{"formula": "Cd4KP3", "sg": "R-3m, No. 166", "case": "(0001)-plane biaxial strain: -3%", "xc": "PET-OMAD-S (machine-learned potential)", "lowest zone-center optical phonon frequency (negative if imaginary) [cm⁻¹]": 42.15}